orthorhombic SnBrI [#62] by optB88-vdW → directional harmonic mean hole mass ⟨1/m$_{h}$*⟩⁻¹ 0.576 mₑ
BSb [P42/mnm], +3.6% shear strain between [110] and [001] by PBEsol+D3(BJ) → directional harmonic mean hole mass ⟨1/m$_{h}$*⟩⁻¹ 0.296 mₑ, strain energy per atom 5.437 meV/atom, tangential stress 2.624 GPa
carbon dioxide phase I by HSE06+D3 (remark: doubtful) → directional harmonic mean hole mass ⟨1/m$_{h}$*⟩⁻¹ 5.124 mₑ
wurtzite gallium phosphide [#186], +2.25% shear deformation between [1$\bar{1}$00] and [11$\bar{2}$0] by LMBJ → directional harmonic mean hole mass ⟨1/m$_{h}$*⟩⁻¹ 0.358 mₑ; vs experiment: unstrained GaP (phase not stated): hole mass = 0.6 m_e (4 K)
trigonal CaCu$_{2}$Te$_{2}$ [#164] by LDA+U → directional harmonic mean hole mass ⟨1/m$_{h}$*⟩⁻¹ 0.223 mₑ
monoclinic Ca$_{2}$NbN$_{3}$ [#15], under biaxial strain of -3% in the (010) plane, other dimensions fixed by GGA-PBEsol → directional harmonic mean hole mass ⟨1/m$_{h}$*⟩⁻¹ 1.534 mₑ, strain energy per atom 18.75 meV/atom, mean in-plane stress (negative in compression) -6.806 GPa
monoclinic FeAsO$_{4}$ (ferric arsenate) [#5], at the lattice parameters of FePO$_{4}$ by GGA-PBEsol (remark: doubtful) → directional harmonic mean hole mass ⟨1/m$_{h}$*⟩⁻¹ 4.514 mₑ
cubic NaPbCoH$_{6}$ [#216] by vdW-DF-C09 (remark: doubtful) → directional harmonic mean hole mass ⟨1/m$_{h}$*⟩⁻¹ 1.842 mₑ
Ag3SO4F [P-43m], -3.6% biaxial strain in the (001) plane, other dimensions held by DFT-LDA → directional harmonic mean hole mass ⟨1/m$_{h}$*⟩⁻¹ 1.211 mₑ, strain energy per atom 23.58 meV/atom, mean in-plane stress (negative in compression) -9.046 GPa
beta-tungsten trioxide [#60] by r²SCAN (remark: doubtful: the result may have an error that comes from the set-up or the analysis) → directional harmonic mean hole mass ⟨1/m$_{h}$*⟩⁻¹ 1.941 mₑ
orthorhombic Si$_{2}$CN$_{4}$ [#41], -3% (010) biaxial strain by GLLB-SC (remark: doubtful) → directional harmonic mean hole mass ⟨1/m$_{h}$*⟩⁻¹ 2.751 mₑ
triclinic HfZrPdS$_{6}$ [#1], -2% (010) biaxial strain by WC (remark: doubtful) → directional harmonic mean hole mass ⟨1/m$_{h}$*⟩⁻¹ 0.914 mₑ
Al4ZrGeS10 [Amm2], +1% biaxial strain in the (100) plane by GGA-PBEsol → directional harmonic mean hole mass ⟨1/m$_{h}$*⟩⁻¹ 0.509 mₑ, strain energy per atom 1.491 meV/atom, mean in-plane stress (negative in compression) 1.246 GPa
monoclinic LiGe$_{2}$P$_{3}$ [#9] by optPBE-vdW → directional harmonic mean hole mass ⟨1/m$_{h}$*⟩⁻¹ 0.256 mₑ
Hf2SnS2Se4 [P3m1], at 2 GPa by r2SCAN+D3(BJ) → directional harmonic mean hole mass ⟨1/m$_{h}$*⟩⁻¹ 0.292 mₑ
orthorhombic ordered In$_{0.25}$Al$_{0.75}$P$_{0.75}$Sb$_{0.25}$ [#25], -1% uniaxial deformation along [001] by DFT-LDA → directional harmonic mean hole mass ⟨1/m$_{h}$*⟩⁻¹ 0.244 mₑ
monoclinic C$_{6}$H$_{6}$S$_{6}$ [#14], +0.8% uniaxial deformation along [010] by r2SCAN+D4 (remark: doubtful) → directional harmonic mean hole mass ⟨1/m$_{h}$*⟩⁻¹ 3.526 mₑ
monoclinic BaPbGa$_{4}$O$_{8}$ [#6], at the lattice parameters of BaPbAl$_{4}$O$_{8}$ by r²SCAN (remark: doubtful) → directional harmonic mean hole mass ⟨1/m$_{h}$*⟩⁻¹ 2.003 mₑ
SeO3 [Cmcm], at 1 GPa by HSE06+D3 (remark: doubtful) → directional harmonic mean hole mass ⟨1/m$_{h}$*⟩⁻¹ 3.135 mₑ
triclinic C$_{7}$H$_{7}$BrO$_{4}$ [#2] by rVV10 (remark: doubtful) → directional harmonic mean hole mass ⟨1/m$_{h}$*⟩⁻¹ 4.129 mₑ
trigonal PbCd$_{2}$Te$_{3}$ [#156] by GLLB-SC (remark: doubtful) → directional harmonic mean hole mass ⟨1/m$_{h}$*⟩⁻¹ 0.735 mₑ
triclinic ordered Al$_{0.5}$Ga$_{0.5}$PTe$_{2}$Se$_{2}$ [#1], +1% uniaxial deformation along [100] by GGA-PBEsol → directional harmonic mean hole mass ⟨1/m$_{h}$*⟩⁻¹ 0.304 mₑ, strain energy per atom 0.398 meV/atom, applied uniaxial stress (σ > 0 for tension) 0.466 GPa
Pb3O4 [Pbam], +0.5% uniaxial strain along [100] by SOGGA11 → directional harmonic mean hole mass ⟨1/m$_{h}$*⟩⁻¹ 0.796 mₑ
triclinic C$_{12}$H$_{4}$F$_{4}$Cl$_{2}$Se$_{2}$ [#2] by r2SCAN+D3(BJ) (remark: doubtful) → directional harmonic mean hole mass ⟨1/m$_{h}$*⟩⁻¹ 1.025 mₑ